DFT results

Within r²SCAN+rVV10, a top Zr atom (originally bonded to already come out onto the surface, 6.4 Å from its site, and has 6 F) carrying 4 NMe2 (the surface has 4 F fewer) on fluorinated monoclinic ZrO2(-111) surface at a F coverage of 18.0 nm⁻² (with surface reconstruction, 1.33 nm² surface cell) (remark: a state may be metastable; includes a rearrangement of the surface; the surface has many rebuilt forms, and lower ones may exist; the surface is metastable, as it has a lower form) is found to have a Zr Bader charge of 2.45 e, a total Bader charge of the ligands of -1.98 e, a displacement of the Zr atom toward the vacuum of -0.34 Å, a d_min(Zr–surface) of 2.24 Å and a N_b(Zr–surface), remaining of 2. B hopping between interstitial positions in TiSi2 (No. 70) (slowest direction [001], axes chosen so that a < b < c) was studied in r²SCAN + harmonic transition-state theory (remark: not checked against measurements), where its log₁₀[D(100 °C)/(m² s⁻¹)] equals -33.1, its log₁₀[D(400 °C)/(m² s⁻¹)] equals -21.0, its log₁₀[D(800 °C)/(m² s⁻¹)] equals -15.4, its Arrhenius activation energy E_a of diffusion at 400 °C equals 2.01 eV and its log₁₀[D₀/(m² s⁻¹)] at 400 °C equals -5.9. Within ωB97M-V/SMD//B3LYP-D4, the aqueous cleavage of the Ge-O bond of GeH(GeH3)2-OH (a cluster model of germanium) by H2O2 (keeping its O-O bond) (3 further explicit waters, etchant at 1 mol/L, associative path) (remark: this method missed its lab check) is found to have a ΔG‡ component at 25 °C from the electronic energy in vacuum of 28.8 kJ/mol, an implicit solvation term in ΔG‡ (25 °C) of 15.9 kJ/mol, a zero-point correction to the Gibbs free energy barrier at 25 °C of -3.0 kJ/mol, a thermal correction to ΔH‡ at 25 °C (ZPE not included) of -3.9 kJ/mol and an entropy correction (-TΔS) to the Gibbs activation energy at 25 °C of 61.8 kJ/mol. AlHF2* → AlF2* + H* on Al/Co-terminated CoAl(110) was studied in optB88-vdW//rev-vdW-DF2 (remark: this method puts whole depositions too far uphill), where its ΔE of reaction with adsorbates at infinite separation equals -0.03 eV. Within r²SCAN-D4//ωB97X-D3(BJ), gaseous HfCl(NH2)3 (name: triamidochlorohafnium) (remark: not checked against measurements; the ion is at best metastable; a dipole-bound anion wouldn't show in this basis) is found to have an adiabatic electron affinity (AEA) of -0.33 eV. the gas-phase dissociative ionization e⁻ + BEtCl2 → BCl2 + C2H5⁺ + 2 e⁻ was studied in CCSD(T)//ωB97X-D3(BJ) (remark: not checked against measurements), where its reaction threshold energy from thermochemistry at 0 K equals 12.47 eV. Within r²SCAN, a substitutional Co impurity at the Hf site (Co_Hf) in monoclinic HfO2 (spin state with total moment 3 μB for defect charge +2 and 2 μB for defect charge +1, metastable form of the defect at charge +1) (remark: the same atoms are lower as another defect; the spin is unsure; one charge would lose its carrier to a band; the host also self-traps holes; such energies were too low in their lab check) is found to have a vertical absorption energy for exciting a valence band electron to the defect at charge +2 of 0.44 eV. Within transition-state theory on optB88-vdW//r²SCAN+rVV10, WF6 adsorbed on non-crystalline SiO2 with 4.1 surface OH groups per square nanometer (1.45 nm² surface unit cell) (remark: not checked against measurements; one patch of a glass that a learned potential made; the slab has a lower form) is found to have a k_B T² d ln k_des/dT for molecular desorption at 250 °C of 0.54 eV, a log10 k_des (k_des in s⁻¹) for desorption of the intact molecule at 150 °C of 9.2, a log10 k_des (k_des in s⁻¹) for desorption of the intact molecule at 250 °C of 10.4, a log10 k_des (k_des in s⁻¹) for desorption of the intact molecule at 350 °C of 11.3 and a log10 k_des (k_des in s⁻¹) for desorption of the intact molecule at 450 °C of 11.8. a near-interface Si dangling bond with one Ge and two Si back-bonds under HfO2/SiO2 on Si-strained Si0.75Ge0.25(001) (0.4 Å into the Si0.75Ge0.25 from interface 1, the upper (001) face of Si0.75Ge0.25 against SiO2, total charge 0, reaction: Si• + H2O → Si-OH + H) was studied in LC-ωPBE (remark: one path at one site in one model; the released atom ends up bonded, not free; the start differs between HSE06 and r2SCAN; not checked against measurements), where its energy of the reaction-path starting point relative to the neutral dangling bond and H2O at infinite separation equals -0.02 eV. Mo on B's site in cubic BAs (F-43m) (charge -1, no free-carrier scattering, 1e20 defects/cm³) was studied in PBEsol (partly with r²SCAN force constants) + T-matrix and Boltzmann transport (remark: the same calculation in r2SCAN missed its lab check on dopants that give free carriers; from a small supercell, whose images affect the defect strongly), where its average phonon-defect scattering rate at 1.5 THz due to the mass difference only equals 0.40 ns⁻¹, its average phonon-defect scattering rate at 2 THz due to the mass difference only equals 1.6 ns⁻¹, its average phonon-defect scattering rate at 3 THz due to the mass difference only equals 20 ns⁻¹, its average phonon-defect scattering rate at 4 THz due to the mass difference only equals 82 ns⁻¹, its average phonon-defect scattering rate at 6 THz due to the mass difference only equals 26 ns⁻¹ and its average phonon-defect scattering rate at 8 THz due to the mass difference only equals 26 ns⁻¹. perovskite SrTiO3 with 1 Y for Ti and 1 Nb for Ti in 8 formula units (lowest arrangement found, stress-free, space group P1, pseudocubic axes a ≤ b ≤ c) was studied in LDA (remark: the same calculation in PBEsol on the r2SCAN+rVV10 structure missed its lab check), where its a-axis high-frequency permittivity ε_∞ equals 5.47, its relative permittivity at optical frequencies for E ∥ b equals 5.58 and its optical-frequency dielectric constant for E ∥ c equals 5.57. Within DLPNO-CCSD(T)/CBS//B3LYP-D4 plus ωB97M-V/SMD solvation with no outer waters and a literature proton hydration energy, the dissociation C6H9N3O2 ⇌ C6H8N3O2⁻ + H⁺ in water (ligand, in any protonation state: L-histidinate) (remark: the same calculation in ωB97M-V/SMD missed its lab check; the method's mean absolute error on like measurements is 3.2 log units) is found to have an ionisation constant pKa at 25 °C of 12.2. Within r²SCAN, an O atom (bonded to 1 Ga and 2 Zn; 3.22 Å from the defect) at interstitial H (charge +1; as a hydroxyl; nearest metals Zn at 2.4 Å, Ga at 2.5 Å, In at 2.8 Å, In at 2.9 Å and Zn at 2.9 Å) in amorphous InGaZnO4 (remark: not checked against measurements; a learned potential made the glass; includes a lasting rearrangement of the glass; without the cell's charged background, about 0.2 eV higher per unit of positive charge; with the core hole its sign may differ) is found to have an initial-state oxygen 1s core-electron binding energy minus its mean value in the film without defects of -0.19 eV and an initial-state O 1s core-level binding energy shift relative to the same atom in the defect-free structure of 0.02 eV. A substitutional Co impurity at the vanadium site (Co_V) in V2AlC (No. 194) was studied in RPBE on r²SCAN geometries (remark: not checked against measurements), where its E_sol(Co), μ_Co = E_bulk(Co), μ_V = E_bulk(V) equals 1.52 eV. the gas-phase dissociative electron attachment e⁻ + ReO2F → ReO2 + F⁻ was studied in ωB97M-V//ωB97X-D3(BJ) (remark: not checked against measurements), where its reaction threshold energy from thermochemistry at 0 K equals 2.73 eV. Within rev-vdW-DF2 on r²SCAN+rVV10 geometries, the reaction P-O + HF → P-F + H-O of one molecule with one P-O bond in phosphosilicate glass (PSG) with P:Si = 1:8 (Si32P4O74 model) (single site chosen for a low-energy product: bond length 1.59 Å, P under attack with 4 O neighbors, departing O with 2 P neighbors and a bond angle of 132°) (remark: the same calculation in r2SCAN+rVV10 missed its lab check on reaction energies; the glass is a bond-switching model) is found to have an overall reaction energy from the free gas molecule and guest-free glass to the product (negative if downhill) of -0.51 eV. Within HSE06 on r²SCAN geometries, an O vacancy holding one H (charge 0; with one electron trapped on metals) in amorphous Ga-Zn oxide (Ga:Zn = 2:1) (remark: not checked against measurements; a learned potential made the glass; such forms are almost never the stable ones; some sites may ionize in a larger cell) is found to have a SD of the complete ESR hyperfine pattern from In, Ga and H (14-site average) of 91.6 mT, a smallest overall electron spin resonance rms line width due to In, Ga and H hyperfine structure among 14 sites of 46.2 mT, a maximum standard deviation of the full EPR spectrum due to In, Ga and H hyperfine coupling among 14 sites of 154.8 mT and a 1σ spread of ΔB_rms for the full ESR pattern from In, Ga and H hyperfine splittings (14 sites) of 34.6 mT. Within r²SCAN, an In atom (bonded to 5 O; 3.50 Å from the defect) at an O vacancy holding two H (charge 0; as two H on metals; the missing O was bonded to 1 In and 3 Zn; nearest metals Zn at 1.9 Å, Zn at 2.1 Å, In at 2.1 Å, Zn at 2.8 Å and Zn at 3.3 Å) in In-Ga-Zn oxide (amorphous, 3:1:1 metal atomic ratio) (remark: not checked against measurements; a learned potential made the glass; with the core hole its sign may differ) is found to have an initial-state indium 1s core-electron binding energy minus its mean value in the film without defects of 0.28 eV and an initial-state In 1s core-level binding energy shift relative to the same atom in the defect-free structure of -0.09 eV. Within r²SCAN+rVV10, Ruddlesden-Popper Sr3Ti2O7 with 2 Hf for Ti in 2 formula units (lowest arrangement found, stress-free, space group Cc, the ideal Ruddlesden-Popper cell's axes a ≤ b) (remark: not checked against measurements; the cell is polar, so this may be a frozen ferroelectric's response; includes local shifts around the defects) is found to have an ionic contribution to the polarization based on formal charges of 5.8 μC/cm2. the gas-phase reaction B(OtBu)3 + HF → BF(OtBu)2 + tBuOH was studied in transition-state theory on ωB97M-V//PBE0-D3(BJ) (remark: not checked against measurements; the barrier from the reactants' complex may be much higher), where its log10 of the effective first-order rate constant in s⁻¹ for 100 Pa of coreactant at 200 °C equals -4.3, its log10 of the effective first-order rate constant in s⁻¹ for 100 Pa of coreactant at 300 °C equals -3.1 and its log10 of the effective first-order rate constant in s⁻¹ for 100 Pa of coreactant at 400 °C equals -2.2. Within harmonic transition-state theory on optB88-vdW//rev-vdW-DF2, the Mo(NH2)(OH)(ad) → Mo(H2O)(NH)(ad) step on the Mo/N termination of β-Mo2N(001) (remark: the same calculation in rev-vdW-DF2 missed its lab check on barriers) is found to have a log10(k_rev/s⁻¹) at 300 °C of 8.4. One H2O molecule in hydrogenated amorphous carbon (a-C:H) with 36% H (modelled as C96H54) (at one cell's bottleneck, in a ring of 17 C atoms, centred 1.56 Å from the nearest atom of the undisturbed glass, closest contact O to H 1.92 Å) was studied in PBE0-D3(BJ) on r²SCAN+rVV10 geometries (remark: not checked against measurements; the glass is a bond-switching model; for the intact gas, which may also react with the glass), where its permeation energy barrier ΔE_perm (top of the easiest pathway through the glass, with the free gas as zero) equals 1.12 eV and its migration energy E_m (deepest site to the peak of the lowest-barrier path across the glass) equals 1.58 eV. Within rev-vdW-DF2, the reaction RuH2* → RuH* + H* on Ru(0001) (remark: this method puts whole depositions too far uphill) is found to have a ΔE of reaction with adsorbates at infinite separation of -0.14 eV. Within PBEsol, the open step along [11-2] on the (111) surface of Al3Sc (L12 structure, unreconstructed, one layer high, from the vicinal (132) surface with terraces 5.8 Å wide, lowest-energy edge termination in PBEsol at midway chemical potentials, whose least coordinated atom is Sc with 6 neighbours, with 0.33 more Sc atoms per period than the crystal and its terraces would have, for the Sc atom with 9 neighbours within 3.46 Å) is found to have an outward displacement from the bulk position normal to the vicinal surface of -0.04 Å, a mean signed deviation of bond lengths from their bulk values of -0.7 % and an ε_d − E_F (occupied states only) of -1.56 eV.